{"compound": "Cl_O defect in melt-quenched amorphous InGaZnO4 (quench rate: 3 K/ps)", "system": "site-averaged", "method": "DFT-r2SCAN", "remark": "a learned potential made the glass; not checked against measurements", "reaction energy for filling the oxygen vacancy with ½Cl2 (charge state 0 → +1, Fermi level at the CBM, negative if favorable) [eV]": -2.10, "reaction energy for filling the oxygen vacancy with ½Cl2 (charge state +2 → +1, Fermi level at the CBM, negative if favorable) [eV]": -1.77}
{"compound": "a-InGaZnO (In:Ga:Zn = 2:1:3) with one O atom replaced by N", "system": "on a host O site, original nearest neighbours Zn (1.98 Å), Zn (2.02 Å), In (2.07 Å) and In (2.23 Å)", "method": "DFT-r2SCAN", "remark": "a learned potential made the glass; not checked against measurements, and a related check on crystals missed; one site in one model", "reaction energy for filling the oxygen vacancy with ½N2 (charge state 0 → -1, Fermi level at the CBM, negative if favorable) [eV]": 0.70, "reaction energy for filling the oxygen vacancy with ½N2 (charge state +2 → -1, Fermi level at the CBM, negative if favorable) [eV]": 0.02}